First-principles data

At the r2SCAN+rVV10 level, a-Hf0.55Zr0.31Al0.14O1.22N0.47 (remark: a learned potential made the glass) shows a dens. of 7.757 g/cm^3, a Young's modulus of 157 GPa, an average cation coordination number of 5.85, a mean nearest-neighbour bond distance of 2.099 Å and a formation energy E_f of -3.04 eV per atom.